- copper, neutral N at an interstitial site (N<sub>i</sub>), cell size N<sub>atoms</sub> = 27: r²SCAN largest shift of a host atom 0.115 Å
- Mn2O3 [Ia-3], neutral Cu interstitial, 40-atom cell: GGA-PBEsol largest shift of a host atom 0.172 Å
- orthorhombic ordered Sn<sub>0.5</sub>Ge<sub>0.5</sub>O<sub>2</sub> [Cmmm, No. 65], neutral F at an interstitial site (F<sub>i</sub>), cell size N<sub>atoms</sub> = 24: GGA-PBE largest shift of a host atom 0.917 Å
- TaSnS4 [P-3m1], neutral H interstitial, 24-atom cell: r²SCAN+D3(BJ) largest shift of a host atom 0.210 Å
- orthorhombic ordered PtGe<sub>0.25</sub>Si<sub>0.75</sub> [Pmc2<sub>1</sub>, No. 26], neutral Si self-interstitial (Si<sub>i</sub>), cell size N<sub>atoms</sub> = 32: GGA-PBEsol largest shift of a host atom 1.636 Å
- orthorhombic BTO [C222<sub>1</sub>, No. 20], neutral Ti self-interstitial (Ti<sub>i</sub>), cell size N<sub>atoms</sub> = 30: GGA-PBEsol largest shift of a host atom 0.871 Å
- orthorhombic TiTaC [Imma, No. 74], neutral Ta self-interstitial (Ta<sub>i</sub>), cell size N<sub>atoms</sub> = 24: GGA-PBEsol largest shift of a host atom 0.729 Å
- monoclinic ordered Sn<sub>0.5</sub>Ge<sub>2.5</sub>N<sub>4</sub> [Pm, No. 6], neutral Sn self-interstitial (Sn<sub>i</sub>), cell size N<sub>atoms</sub> = 28: r²SCAN largest shift of a host atom 1.209 Å
- monoclinic K<sub>2</sub>Pt<sub>4</sub>Se<sub>3</sub>S<sub>3</sub> [Cm, No. 8], neutral Li at an interstitial site (Li<sub>i</sub>), cell size N<sub>atoms</sub> = 24: GGA-PBE largest shift of a host atom 0.140 Å
- rhombohedral ordered In<sub>0.75</sub>Ga<sub>0.25</sub>N [R3m, No. 160], neutral In self-interstitial (In<sub>i</sub>), cell size N<sub>atoms</sub> = 32: GGA-PBEsol largest shift of a host atom 2.627 Å
- rhombohedral Ga<sub>2</sub>NP [R3m, No. 160], neutral Li at an interstitial site (Li<sub>i</sub>), cell size N<sub>atoms</sub> = 28: GGA-PBEsol largest shift of a host atom 0.196 Å
- γ-silicon nitride [Fd-3m, No. 227], neutral N self-interstitial (N<sub>i</sub>), cell size N<sub>atoms</sub> = 28: GGA-PBE largest shift of a host atom 0.636 Å
- Mn5Si3-type pentatantalum trisilicide, neutral N at an interstitial site (N<sub>i</sub>), cell size N<sub>atoms</sub> = 32: GGA-PBE largest shift of a host atom 0.072 Å
- trigonal Cd<sub>3</sub>Zn<sub>3</sub>S<sub>2</sub>Te<sub>4</sub> [P3m1, No. 156], neutral S self-interstitial (S<sub>i</sub>), cell size N<sub>atoms</sub> = 36: GGA-PBEsol largest shift of a host atom 1.069 Å
- trigonal In<sub>2</sub>AlSb<sub>3</sub> [P3m1, No. 156], neutral F at an interstitial site (F<sub>i</sub>), cell size N<sub>atoms</sub> = 24: GGA-PBEsol largest shift of a host atom 0.588 Å
- orthorhombic TaW [Cmmm, No. 65], neutral N at an interstitial site (N<sub>i</sub>), cell size N<sub>atoms</sub> = 32: GGA-PBE largest shift of a host atom 0.326 Å
- zinc telluride, neutral O at an interstitial site (O<sub>i</sub>), cell size N<sub>atoms</sub> = 32: GGA-PBE largest shift of a host atom 0.509 Å
- aluminum nitride, neutral H at an interstitial site (H<sub>i</sub>), cell size N<sub>atoms</sub> = 36: GGA-PBE largest shift of a host atom 0.039 Å
- hexagonal cadmium sulphide, neutral S self-interstitial (S<sub>i</sub>), 36-atom supercell at -1.6% (0001) epitaxial strain: GGA-PBE largest shift of a host atom 1.168 Å
- monoclinic ordered Ga<sub>0.5</sub>Al<sub>0.5</sub>N [Cm, No. 8], neutral Ga self-interstitial (Ga<sub>i</sub>), cell size N<sub>atoms</sub> = 48: GGA-PBE largest shift of a host atom 0.883 Å
- zinc(II) oxide, neutral O self-interstitial (O<sub>i</sub>), cell size N<sub>atoms</sub> = 36: GGA-PBE largest shift of a host atom 0.692 Å
- tetragonal HfZr<sub>2</sub>TiO<sub>8</sub> [P-42m, No. 111], neutral O self-interstitial (O<sub>i</sub>), cell size N<sub>atoms</sub> = 24: GGA-PBE largest shift of a host atom 0.638 Å
- cubic lanthanum hexaboride [Pm-3m, No. 221], neutral La self-interstitial (La<sub>i</sub>), cell size N<sub>atoms</sub> = 28: GGA-PBE largest shift of a host atom 1.185 Å
- triclinic In<sub>6</sub>P<sub>3</sub>As<sub>2</sub>Sb [P1, No. 1], neutral As self-interstitial (As<sub>i</sub>), cell size N<sub>atoms</sub> = 24: GGA-PBEsol largest shift of a host atom 0.933 Å